Computed values

Formula & Symmetry & Method & Result \\
\hline
Sr6Pd2Cu & C2/m & r2SCAN+rVV10 & Pd 4d orbital occupancy per atom 9.8; palladium 4d band centre (filled states only, Fermi level at zero) -2.93 eV; Cu 3d orbital occupancy per atom 9.9; copper 3d band centre (filled states only, Fermi level at zero) -3.08 eV \\
Ba$_{2}$InAl & Imm2, #44 & r2SCAN & Al 3p orbital occupancy per atom 2.8; aluminum 3p band centre (filled states only, Fermi level at zero) -1.48 eV \\
Y6AgAu5 & Cmmm & r2SCAN & Y 4d orbital occupancy per atom 2.1; yttrium 4d band centre (filled states only, Fermi level at zero) -2.50 eV; Ag 4d orbital occupancy per atom 9.7; silver 4d band centre (filled states only, Fermi level at zero) -5.26 eV; Au 5d orbital occupancy per atom 9.6; gold 5d band centre (filled states only, Fermi level at zero) -5.05 eV \\
Ir$_{2}$FeAl & Fm$\bar{3}$m, #225 & r2SCAN & Ir 5d orbital occupancy per atom 8.2; iridium 5d band centre (filled states only, Fermi level at zero) -3.95 eV; Fe 3d orbital occupancy per atom 6.4; iron 3d band centre (filled states only, Fermi level at zero) -4.51 eV; Al 3p orbital occupancy per atom 2.4; aluminum 3p band centre (filled states only, Fermi level at zero) -5.20 eV \\
La6Sb4O12Te3 & Fd-3m & r2SCAN & Sb 5p orbital occupancy per atom 1.7; antimony 5p band centre (filled states only, valence band top at zero) -5.34 eV; O 2p orbital occupancy per atom 4.9; oxygen 2p band centre (filled states only, valence band top at zero) -4.77 eV; Te 5s orbital occupancy per atom 1.7; tellurium 5s band centre (filled states only, valence band top at zero) -11.22 eV \\
Ba$_{2}$AgAl$_{3}$ & Cm, #8 & r2SCAN & Ba 5p orbital occupancy per atom 6.0; barium 5p band centre (filled states only, Fermi level at zero) -14.01 eV; Ag 4d orbital occupancy per atom 9.8; silver 4d band centre (filled states only, Fermi level at zero) -5.15 eV; Al 3p orbital occupancy per atom 2.7; aluminum 3p band centre (filled states only, Fermi level at zero) -2.05 eV \\
Zr$_{12}$In$_{3}$Ga & P4/mmm, #123 & r2SCAN & Zr 4d orbital occupancy per atom 3.1; zirconium 4d band centre (filled states only, Fermi level at zero) -1.44 eV; In 5s orbital occupancy per atom 1.1; indium 5s band centre (filled states only, Fermi level at zero) -6.31 eV; In 5p orbital occupancy per atom 2.5; indium 5p band centre (filled states only, Fermi level at zero) -2.33 eV \\
W$_{5}$NiIr$_{6}$ & Immm, #71 & r2SCAN & W 5d orbital occupancy per atom 4.9; tungsten 5d band centre (filled states only, Fermi level at zero) -3.46 eV; Ni 3d orbital occupancy per atom 8.8; nickel 3d band centre (filled states only, Fermi level at zero) -2.05 eV; Ir 5d orbital occupancy per atom 7.9; iridium 5d band centre (filled states only, Fermi level at zero) -3.79 eV \\
Sr$_{2}$GdCu$_{2}$RuO$_{8}$ & P4/mmm, #123 & r2SCAN+U & Ru 4d orbital occupancy per atom 5.6; ruthenium 4d band centre (filled states only, valence band top at zero) -4.82 eV; O 2p orbital occupancy per atom 5.1; oxygen 2p band centre (filled states only, valence band top at zero) -3.00 eV \\
Hf$_{4}$Bi$_{3}$S & Pmmn, #59 & r2SCAN+rVV10 & Hf 5d orbital occupancy per atom 3.1; hafnium 5d band centre (filled states only, Fermi level at zero) -1.99 eV; Bi 6s orbital occupancy per atom 1.7; bismuth 6s band centre (filled states only, Fermi level at zero) -10.74 eV; Bi 6p orbital occupancy per atom 3.4; bismuth 6p band centre (filled states only, Fermi level at zero) -2.38 eV \\
Rb$_{2}$ThTe$_{3}$ & C2/m, #12 & r2SCAN+rVV10 & Rb 4p orbital occupancy per atom 6.0; rubidium 4p band centre (filled states only, valence band top at zero) -10.48 eV; Th 6d orbital occupancy per atom 2.3; Th 5f orbital occupancy per atom 0.6; thorium 5f band centre (filled states only, valence band top at zero) -0.45 eV; Te 5s orbital occupancy per atom 1.7 \\
BaGdFe$_{2}$O$_{5}$ & Pmma, #51 & r2SCAN+U & Fe 3d orbital occupancy per atom 6.0; iron 3d band centre (filled states only, valence band top at zero) -4.81 eV; O 2p orbital occupancy per atom 5.1; oxygen 2p band centre (filled states only, valence band top at zero) -3.61 eV \\
C8H12N6O6 & P21/c & r2SCAN+rVV10 & N 2p orbital occupancy per atom 4.2; nitrogen 2p band centre (filled states only, valence band top at zero) -5.73 eV \\
YAgAs2 & P4/nmm & r2SCAN & Y 4d orbital occupancy per atom 2.1; Ag 4d orbital occupancy per atom 9.8; silver 4d band centre (filled states only, Fermi level at zero) -4.66 eV; As 4s orbital occupancy per atom 1.6; arsenic 4s band centre (filled states only, Fermi level at zero) -10.66 eV; As 4p orbital occupancy per atom 3.7 \\
Li3Pa2USe6 & C2/m & r2SCAN & Pa 6d orbital occupancy per atom 2.6; Pa 5f orbital occupancy per atom 1.8; protactinium 5f band centre (filled states only, Fermi level at zero) -1.03 eV; U 6d orbital occupancy per atom 2.2; U 5f orbital occupancy per atom 3.1; uranium 5f band centre (filled states only, Fermi level at zero) -0.87 eV \\
IrAgBi$_{6}$ & C2/m, #12 & r2SCAN+rVV10 & Ir 5d orbital occupancy per atom 8.2; iridium 5d band centre (filled states only, Fermi level at zero) -2.76 eV; Ag 4d orbital occupancy per atom 9.7; silver 4d band centre (filled states only, Fermi level at zero) -5.43 eV; Bi 6s orbital occupancy per atom 1.8; bismuth 6s band centre (filled states only, Fermi level at zero) -11.07 eV \\
VCoPt & Cmcm & r2SCAN & V 3d orbital occupancy per atom 3.9; vanadium 3d band centre (filled states only, Fermi level at zero) -2.18 eV; Co 3d orbital occupancy per atom 7.7; cobalt 3d band centre (filled states only, Fermi level at zero) -2.60 eV; Pt 5d orbital occupancy per atom 8.9; platinum 5d band centre (filled states only, Fermi level at zero) -4.17 eV \\
Sc$_{5}$ZrCo$_{6}$ & Cmmm, #65 & r2SCAN & Sc 3d orbital occupancy per atom 2.0; scandium 3d band centre (filled states only, Fermi level at zero) -1.71 eV; Zr 4d orbital occupancy per atom 3.3; zirconium 4d band centre (filled states only, Fermi level at zero) -2.18 eV; Co 3d orbital occupancy per atom 7.9; cobalt 3d band centre (filled states only, Fermi level at zero) -1.70 eV \\
Na3P3O9·6H2O & P-1 & r2SCAN+rVV10 & H 1s orbital occupancy per atom 0.4; hydrogen 1s band centre (filled states only, valence band top at zero) -5.98 eV; P 3p orbital occupancy per atom 1.2; phosphorus 3p band centre (filled states only, valence band top at zero) -5.36 eV; O 2p orbital occupancy per atom 5.0; oxygen 2p band centre (filled states only, valence band top at zero) -2.70 eV \\
NdMgPt & P-62m & r2SCAN & Nd 5d orbital occupancy per atom 2.4; neodymium 5d band centre (filled states only, Fermi level at zero) -2.42 eV; Pt 5d orbital occupancy per atom 9.2; platinum 5d band centre (filled states only, Fermi level at zero) -3.46 eV \\
SrCa$_{5}$Pd$_{6}$ & Immm, #71 & r2SCAN & Pd 4d orbital occupancy per atom 9.7; palladium 4d band centre (filled states only, Fermi level at zero) -2.58 eV \\
AgGa$_{4}$Sn & C2/m, #12 & r2SCAN & Sn 5s orbital occupancy per atom 1.3; tin 5s band centre (filled states only, Fermi level at zero) -7.35 eV; Sn 5p orbital occupancy per atom 2.5; tin 5p band centre (filled states only, Fermi level at zero) -3.58 eV \\
Zr$_{6}$AuSb$_{2}$ & P$\bar{6}$2m, #189 & r2SCAN & Zr 4d orbital occupancy per atom 3.2; zirconium 4d band centre (filled states only, Fermi level at zero) -1.65 eV; Au 5d orbital occupancy per atom 9.3; gold 5d band centre (filled states only, Fermi level at zero) -5.79 eV; Sb 5s orbital occupancy per atom 1.5; antimony 5s band centre (filled states only, Fermi level at zero) -10.22 eV \\
Ba$_{2}$P$_{3}$ & P2$_{1}$/c, #14 & r2SCAN+rVV10 & Ba 5p orbital occupancy per atom 6.0; barium 5p band centre (filled states only, valence band top at zero) -13.27 eV; P 3p orbital occupancy per atom 4.1; phosphorus 3p band centre (filled states only, valence band top at zero) -2.50 eV \\
TlInAl$_{2}$Cl$_{8}$ & R$\bar{3}$, #148 & r2SCAN+rVV10 & Tl 6s orbital occupancy per atom 2.0; thallium 6s band centre (filled states only, valence band top at zero) -3.22 eV; Tl 6p orbital occupancy per atom 0.6; In 5s orbital occupancy per atom 2.0; indium 5s band centre (filled states only, valence band top at zero) -1.46 eV; In 5p orbital occupancy per atom 0.6 \\
C$_{12}$H$_{13}$ClN$_{2}$O$_{4}$ & P2$_{1}$, #4 & r2SCAN+rVV10 & N 2p orbital occupancy per atom 3.8; nitrogen 2p band centre (filled states only, valence band top at zero) -6.21 eV; Cl 3p orbital occupancy per atom 5.1; chlorine 3p band centre (filled states only, valence band top at zero) -3.57 eV \\
Ba$_{6}$AgIn$_{2}$N & P2$_{1}$/c, #14 & r2SCAN & In 5p orbital occupancy per atom 3.1; indium 5p band centre (filled states only, Fermi level at zero) -0.64 eV; N 2p orbital occupancy per atom 4.8; nitrogen 2p band centre (filled states only, Fermi level at zero) -1.91 eV \\
Fe$_{2}$Pd$_{8}$Bi & C2/m, #12 & r2SCAN & Bi 6p orbital occupancy per atom 3.1; bismuth 6p band centre (filled states only, Fermi level at zero) -4.29 eV \\
Co$_{2}$ZnGa & I4/mmm, #139 & r2SCAN & Ga 4p orbital occupancy per atom 2.9; gallium 4p band centre (filled states only, Fermi level at zero) -3.94 eV \\
RbSb(SO$_{4}$)F$_{2}$ & Pna2$_{1}$, #33 & r2SCAN & S 3p orbital occupancy per atom 1.2; sulfur 3p band centre (filled states only, valence band top at zero) -6.00 eV; O 2p orbital occupancy per atom 4.9; oxygen 2p band centre (filled states only, valence band top at zero) -2.85 eV; F 2p orbital occupancy per atom 5.6; fluorine 2p band centre (filled states only, valence band top at zero) -3.35 eV \\
Ti4CuAlN2 & P-6m2 & r2SCAN & Ti 3d orbital occupancy per atom 2.7; titanium 3d band centre (filled states only, Fermi level at zero) -2.38 eV; Cu 3d orbital occupancy per atom 9.7; copper 3d band centre (filled states only, Fermi level at zero) -3.05 eV; Al 3p orbital occupancy per atom 2.4; aluminum 3p band centre (filled states only, Fermi level at zero) -2.87 eV \\
YZn$_{2}$Al & Cmcm, #63 & r2SCAN & Y 4d orbital occupancy per atom 2.4; yttrium 4d band centre (filled states only, Fermi level at zero) -1.90 eV; Zn 3d orbital occupancy per atom 9.9; zinc 3d band centre (filled states only, Fermi level at zero) -7.51 eV; Al 3p orbital occupancy per atom 3.1; aluminum 3p band centre (filled states only, Fermi level at zero) -2.71 eV \\